Task: estimate the r²SCAN result for the Nb/H-terminated diamond(111) contact.
Answer: γ_int 1.18 J m⁻²

Task: estimate the r2SCAN+rVV10 result for F-43m GaAs(110) on Fd-3m Ge(110).
Answer: reversible work per unit area to separate the interface into two free surfaces 2.10 J m⁻², closest approach of atoms across the junction 2.44 Å and interface dipole potential step -0.14 eV

Q: What does r2SCAN+rVV10 give for a ScSe(100) (Fm-3m)/InGaSb2(001) (P-4m2) [zincblende (100)] junction?
A: The d_min (film–substrate) is 2.77 Å and the interface dipole barrier is -1.29 eV.

Q: What does HSE06 with spin–orbit coupling give for the In0.1875Al0.25Ga0.5625As0.375P0.625/In0.375Al0.5Ga0.125P0.9375Sb0.0625 interface on a (110) GaAs substrate?
A: The CBO (second layer − the first layer) is -0.214 eV, the VBO (first layer − the second layer) is 0.108 eV, the theoretical Eg(first layer) is 2.021 eV and the theoretical Eg(second layer) is 1.915 eV.

Q: What does r2SCAN+rVV10 give for Fm-3m ZrC(100) on Fd-3m LiZn(100)?
A: The work per unit area to separate the interface into two free surfaces is 1.82 J m⁻², the d_min (film–substrate) is 1.99 Å and the work function difference (film minus the substrate) is 0.85 eV.

Task: estimate the r²SCAN result for the PdSb/ZnO(000-1) contact.
Answer: γ_int 1.14 J m⁻²

Task: estimate the r2SCAN with HSE06 band edges result for the Ti3SiC2/α-Ga2O3(0001) contact (remark: this method failed its lab check).
Answer: n-type Schottky barrier height -0.42 eV and p-type Schottky barrier height 5.05 eV

Task: estimate the r2SCAN+rVV10 with HSE06 band edges result for PbZrO3(100) (Pbam) grown on NaInS2(10-14) (R-3m).
Answer: VBO (film − the substrate) -0.14 eV and CBO (film − the substrate) 0.59 eV

Q: What does r2SCAN+rVV10 give for 1L-InSe on a Sb(01-12) electrode?
A: The rigid work of separation is 0.283 J m⁻², the interfacial separation d_int is 3.411 Å, the contact work function is 4.241 eV and the vacuum level (VL) shift due to the added sheet is 0.140 eV.

Task: estimate the r²SCAN result for Si dissolved in Cu at 800 K.
Answer: intergranular segregation free energy -0.407 eV, E_seg,min -0.515 eV and volume misfit of the solute atom 0.768 Å³

Q: What does r²SCAN give for selenium replacing silicon at the interface between Y3Si5(0001) and Si(111) (incorporated dose: 1.3x10^14 at/cm2) (remark: a lone dopant may differ; an idealized interface; this method failed its lab check)?
A: The segregation energy relative to bulk silicon is -1.66 eV, the impurity segregation energy (interface minus bulk Y3Si5) is 0.99 eV, the impurity energy in bulk Y3Si5 relative to bulk silicon is -2.66 eV and the n-type SBH modulation by the interfacial dopant, relative to the undoped contact is -0.04 eV.

Task: estimate the HSE06 with spin–orbit coupling result for the Zn0.75Cd0.25S0.5Se0.5/GaAs interface on a (110) GaAs substrate (remark: this method failed a lab check: barrier for electrons).
Answer: CBO (second layer − the first layer) 0.137 eV

Task: estimate the r2SCAN+rVV10 result for a ScNi2(110) (Fd-3m)/CdSnAs2(110) (I-42d) junction.
Answer: d_min (film–substrate) 2.29 Å and interface dipole barrier -0.45 eV

Task: estimate the r2SCAN+rVV10 result for a FeAs2(010) (Pnnm)/Ag2O3(010) (Fdd2) junction.
Answer: work per unit area to separate the interface into two free surfaces 4.41 J m⁻², d_min (film–substrate) 1.67 Å and interface dipole barrier -1.16 eV

Q: What does r2SCAN+rVV10 with HSE06 band edges give for 1L-WSSe (S side down) on a Ru(0001) electrode (remark: this method failed a lab check: a barrier's change between two contacts, against spectra)?
A: The n-type Schottky barrier height is 0.675 eV and the p-type Schottky barrier height is 1.255 eV.

Task: estimate the r2SCAN with HSE06 band edges result for the TiPt3/Ge(110) contact (remark: this method failed its lab check).
Answer: n-type Schottky barrier height 0.49 eV and p-type Schottky barrier height 0.16 eV

Task: estimate the r2SCAN with hybrid band edges result for an amorphous Hf0.8Ca0.2O1.8/4H-SiC gate stack (remark: a learned potential made the glass; this method failed a lab check: barrier for electrons).
Answer: CBO (insulator − the semiconductor) 0.711 eV

Task: estimate the r2SCAN+rVV10 result for a NbTe2(20-1) (C2/m)/SiC(110) (F-43m) junction (remark: this method failed a lab check: work of separation).
Answer: work per unit area to separate the interface into two free surfaces 0.56 J m⁻²

Q: What does r2SCAN+rVV10 with HSE06 band edges give for Pnma GeS(001) on C2/c LiTa3O8(110)?
A: The VBO (film − the substrate) is 3.24 eV and the CBO (film − the substrate) is 0.02 eV.

Task: estimate the r²SCAN result for C in place of P at the interface of TiN(001) on InP(001) (1.43×10¹⁴ per cm²) (remark: an idealized interface; this method failed its lab check on Si and Ge).
Answer: site energy when replacing phosphorus in the interior of InP, with the main interface site taken as zero 0.78 eV, energy at the P site in the seventh atomic layer of InP relative to the main interface site 0.55 eV, E_rel (replacing P, InP atomic layer 3, ref. main interface site) 0.00 eV and relative energy E_rel at the phosphorus site in the 1st atomic plane of InP (main interface site taken as zero) 0.27 eV

Q: What does r2SCAN+rVV10 with HSE06 band edges give for the MnGa(001) (P4/mmm)/ZnTe(100) (F-43m) interface (remark: this method failed a lab check: a barrier's change between two metals on one substrate)?
A: The n-type Schottky barrier height is 1.66 eV and the p-type Schottky barrier height is 0.37 eV.

Q: What does HSE06 with spin–orbit coupling give for MgS0.25Se0.1875Te0.5625/ZnTe on ZnTe(001)?
A: The CBO (second layer − the first layer) is 0.027 eV, the VBO (first layer − the second layer) is -0.861 eV, the theoretical Eg(first layer) is 2.823 eV and the theoretical Eg(second layer) is 1.989 eV.

Task: estimate the r²SCAN result for amorphous Nd0.7Al0.3O1.09N0.27 on InGaSb2 (remark: a learned potential made the glass; this method failed its lab check).
Answer: dielectric film density 5.863 g/cm³ and relative permittivity of the insulating film at optical frequencies 4.292

Task: estimate the r2SCAN with HSE06 band edges result for the crystalline Ag–amorphous Al2O3 interface (remark: a learned potential made the glass; doubtful).
Answer: p-type Schottky barrier height 4.078 eV

Task: estimate the r²SCAN result for the Cr–amorphous HfSiO4 interface (remark: a learned potential made the glass).
Answer: Φm,vac (separated metal slab) 3.985 eV and unrelaxed work of adhesion 1.827 J m⁻²

Task: estimate the r2SCAN+rVV10 result for a ZrSi(010) (Cmcm)/KSmS2(10-14) (R-3m) junction (remark: this method failed a lab check: work of separation).
Answer: work per unit area to separate the interface into two free surfaces 0.64 J m⁻²

Q: What does r2SCAN+rVV10 give for Pm-3m TiIr3(100) on P-1 CaGe2O5(010) (remark: this method failed a lab check: work of separation)?
A: The work per unit area to separate the interface into two free surfaces is 2.33 J m⁻².

Q: What does r2SCAN+rVV10 give for Au(001) on a LaScO3(001) (orthorhombic perovskite type) substrate (remark: this method failed a lab check: a work of adhesion's change between two substrates)?
A: The reversible work per unit area to separate the interface into two free surfaces is 0.96 J m⁻², the work of adhesion (capped at twice the metal surface energy) is 0.96 J m⁻² and the Young contact angle θY is 108 degrees.

Task: estimate the r2SCAN+rVV10 with HSE06 band edges result for a vertical HfSe3/HfS3 heterostructure of monolayers.
Answer: CBO (top layer − the bottom layer) -0.020 eV

Task: estimate the r2SCAN+rVV10 with HSE06 band edges result for the BaPd(010) (Cmcm)/Si(110) (Fd-3m) interface (remark: this method failed a lab check: a barrier's change between two metals on one substrate).
Answer: n-type Schottky barrier height 0.65 eV and p-type Schottky barrier height 0.46 eV

Task: estimate the r2SCAN+rVV10 result for a MnIr(101) (P4/mmm)/BeO(10-10) (P6_3mc) junction (remark: this method failed a lab check: work of separation).
Answer: work per unit area to separate the interface into two free surfaces 1.98 J m⁻²

Task: estimate the r2SCAN with HSE06 band edges result for Ga3Si on amorphous HfSiO4 (remark: a learned potential made the glass; doubtful).
Answer: p-type Schottky barrier height 4.586 eV